Q: What does GGA-PBEsol give for ordered PdIn0.5Ga0.5 (space group P4/mmm)?
A: The θD from elastic constants is 251.7 K.

Task: estimate the HSE06 hybrid DFT result for W2TiVO8 (space group Imm2).
Answer: near-Fermi-level density of states (DOS, window half-width ≈ 0.4 eV) 0.347 states/eV per atom

Q: What does r2SCAN meta-GGA give for the (10-11) face of CaMg6Zn6 (space group P6/mmm) (8.4 Å film) (remark: doubtful)?
A: The near-Fermi-level density of states (DOS, window half-width ≈ 0.2 eV) is 0.373 states/eV per atom.

Q: What does HSE06 hybrid DFT give for Pt5GaP (space group P4/mmm)?
A: The near-Fermi-level density of states (DOS, window half-width ≈ 0.4 eV) is 0.129 states/eV per atom.

Task: estimate the HSEsol result for the (001) face of YNiAl3 (space group Pnma) (10.6 Å film).
Answer: calculated E_gap 0.00 eV

Task: estimate the HSE06 hybrid DFT result for substitutional Ga on the In site (site 5 of 6) in In6PAs2Sb3 (space group P1) (1 in 12).
Answer: calculated E_LUMO − E_HOMO 0.000 eV

Task: estimate the HSE06 hybrid DFT result for the (001) face of PdAu2Sn2 (space group C2/c) (9.8 Å film) (remark: doubtful: it includes the strain energy of another functional's geometry).
Answer: surface energy σ 0.79 J/m^2

Q: What does HSE06 hybrid DFT give for Ta5Mo4Ni (space group P4/mmm)?
A: The calculated E_gap is 0.00 eV.